crystal & symmetry & case & method & remark & result \\
\hline
CdI2 on Bi2Te2S & - & - & HSE06 with a spin-orbit shift & - & calculated Eg(bottom layer) 0.576 eV; calculated Eg(top layer) 3.116 eV \\
orthorhombic Ba2IrSr & #65 & - & r2SCAN+rVV10 & - & magnetic moment per atom 0.00 μB/atom \\
amorphous In2O3 & - & interstitial C, mean over sites & r²SCAN & the same calculation in HSE06 failed its lab check; a learned potential made the glass; only 1 of 5 sites gave a value & charge-state transition level (1-/2-) referenced to the VBM 2.21 eV \\
NiPtZn2 & Pmmn & - & r²SCAN & - & principal component of the electric field gradient at the platinum site -6.64 ×10²¹ V/m²; (Vxx − Vyy)/Vzz at the Pt site 0.22 \\
YFe2Co & R-3m & - & r2SCAN + spin-orbit coupling & - & orbital moment μL of Fe for spins parallel to the c axis 0.048 μ_B; orbital contribution to the Fe magnetic moment with spins oriented along the a axis 0.048 μ_B \\
rhombohedral PaPt2Zn & #166 & - & r²SCAN & - & principal component of the electric field gradient at the platinum site 11.5 ×10²¹ V/m²; (Vxx − Vyy)/Vzz at the Pt site 0.00 \\
amorphous Sb21Se79 & - & - & r2SCAN+rVV10 & - & mean Born charge of Sb 2.66 e; mean Born charge of Se -0.70 e \\
tetragonal Cu3Ge4IrSr2 & #115 & - & r²SCAN & - & Ir NQCC (absolute value) 120 MHz; max. NQR freq. (Ir) 59.9 MHz \\
R-3m Ge4As2Te7(0001)/Fm-3m PbF2(111) interface & - & - & r2SCAN+rVV10 with HSE06 band edges & - & valence band offset (film relative to the substrate) 3.12 eV; conduction band offset (film relative to the substrate) -2.08 eV \\
Cr2NiIr2 & C2/m & - & r²SCAN & - & Néel temperature TN 423 K; magnetic transition temperature (MFA) 602 K; Weiss temperature θW -910 K; magnon band width 224 meV; largest spin-wave velocity 96 km/s; minimum magnon velocity v_min 67 km/s \\
tetragonal Ir2MgZr & #123 & 193Ir Mössbauer resonance & r²SCAN & - & Ir quadrupole splitting 2.38 mm/s; principal component of the electric field gradient at the iridium site 14.7 ×10²¹ V/m²; (Vxx − Vyy)/Vzz at the Ir site 0.57 \\
Ba2Mg(BO3)2 & R-3m & La on Ba's site, in the growth that favours it most & r2SCAN with HSE06 band edges & - & E_form (EF at midgap) 0.09 eV \\
rhombohedral Au6BaMg12 & #166 & 197Au Mössbauer resonance & r²SCAN & - & Au quadrupole splitting -0.85 mm/s; principal component of the electric field gradient at the gold site -8.04 ×10²¹ V/m²; (Vxx − Vyy)/Vzz at the Au site 0.06 \\
benitoite-type BaO9Si4 & - & La atom occupying a Ba lattice site, under the most favorable growth conditions for the defect & r2SCAN with HSE06 band edges & - & E_form (EF at midgap) 0.39 eV \\
1L Bi2Te3 supported on Au(111) & - & - & r2SCAN+rVV10 with HSE06 band edges & this method failed a lab check: a barrier's change between two contacts, against spectra & ΦBn -0.745 eV; ΦBp 1.183 eV \\
tetragonal CCoNiSc2 & #123 & - & r2SCAN + spin-orbit coupling & - & orbital moment μL of Sc for spins parallel to the c axis -0.006 μ_B; orbital moment μL of C for spins parallel to the c axis -0.003 μ_B; orbital contribution to the Sc magnetic moment with spins oriented along the a axis -0.006 μ_B; orbital contribution to the Co magnetic moment with spins oriented along the a axis 0.029 μ_B \\
P6_3/mmc NiAs(10-10) on a P3_121 GeO2(10-11) substrate & - & - & r2SCAN+rVV10 & this method failed a lab check: work of separation & work of separation per unit area 0.55 J/m^2 \\
rhombohedral La2RuSr & #166 & - & r²SCAN & - & electronic density of states at the Fermi level N(EF) 0.51 per eV per atom; bare linear specific-heat coefficient γb 4.80 mJ/(mol K²) \\
DyOsB2 & Pnma & - & r²SCAN & - & principal component of the electric field gradient at the osmium site 16.5 ×10²¹ V/m²; (Vxx − Vyy)/Vzz at the Os site 0.74; Os NQCC (absolute value) 343 MHz; max. NQR freq. (Os) 186 MHz; principal component of the electric field gradient at the boron site 0.33 ×10²¹ V/m² \\
Bi2OS2 & P4/nmm & Cr on Bi's site, site 2c at 0.25 0.25 0.09, in the growth that favours it most & r2SCAN+rVV10 with HSE06 band edges & - & E_form at the VBM (q = +4) -0.22 eV \\
orthorhombic AuCu3 & #59 & - & r²SCAN & - & principal component of the electric field gradient at the gold site 2.07 ×10²¹ V/m²; (Vxx − Vyy)/Vzz at the Au site 0.07; Au NQCC (absolute value) 27.4 MHz; max. NQR freq. (Au) 13.7 MHz \\
bismuth iridate pyrochlore & - & neutral missing Ir atom, μ_Ir at the Ir-rich limit & r²SCAN & ends as Bi on Ir's site beside a vacancy of Bi & formation enthalpy 2.15 eV \\
monoclinic Gd4O4Se4Ti & #12 & - & r2SCAN shifted to the HSE06 gap & - & 589 nm absorption coefficient due to k-conserving transitions 10 per μm \\
a-Ge6Te60Se34 & - & - & r2SCAN+rVV10 & - & formation energy 0.054 eV per atom \\
Au3SnBi3 & R-3 & 197Au Mössbauer spectrum & r2SCAN+rVV10 & - & Au quadrupole splitting 1.68 mm/s; principal component of the electric field gradient at the gold site 13.9 ×10²¹ V/m²; (Vxx − Vyy)/Vzz at the Au site 0.94 \\
garnet-type Ca3Ge3O12Rh2 & - & at 300 kelvin & r²SCAN & - & frequency at which the normalised accumulated lattice thermal conductivity reaches 50% 59 cm-1; frequency at which the normalised accumulated lattice thermal conductivity reaches 90% 148 cm-1 \\
tetragonal CoCr3Rh4 & #139 & - & r²SCAN & - & convex hull distance ΔE_hull 24 meV atom⁻¹ \\
monoclinic KNp2O7Rb2 & #4 & - & r²SCAN & - & formation energy -2.81 eV per atom \\
monoclinic Ta2O5 (tantalum(V) oxide) & #12 & - & r²SCAN & - & single-axis rms displacement u_rms (Ta, 298 K) 0.057 Å; single-axis rms displacement u_rms (O, 298 K) 0.090 Å \\
orthorhombic La2S2Se & #71 & - & r2SCAN+rVV10 and r2SCAN & - & m_pol (holes) 1.5 m0 \\
triclinic F12Os2Ra & #2 & 189Os Mössbauer resonance & r2SCAN+rVV10 & - & Os quadrupole coupling constant -1.69 mm/s; principal component of the electric field gradient at the osmium site -2.37 ×10²¹ V/m²; (Vxx − Vyy)/Vzz at the Os site 0.75 \\
Sr5Pb3F & I4/mcm & - & r²SCAN & - & DOS at EF with SOC 0.60 per eV per atom \\